Simulation summary

According to DFT (r2SCAN), the Sr-Mg-Zn compound SrMg₉Zn₃ (C2/m) has a states at the Fermi level per eV per atom of its element (Sr 4d) of 1.04 and a states at the Fermi level per eV per atom of its element (Zn 3d) of 0.005.

According to r2SCAN+rVV10, C15H21BrO2 (P21) has a distance to the next valence band of 0.00 eV.

At the DFT (r2SCAN) level, barium metaniobate (Pbam) shows a bulk modulus of 128 GPa.

At the r2SCAN+U level, Cs₃CrO₄ (cesium chromium oxide) (C2) shows a nearest neighbours (Cr–O) of 1.70 Å and a nearest neighbours (Cs–O) of 2.77 Å.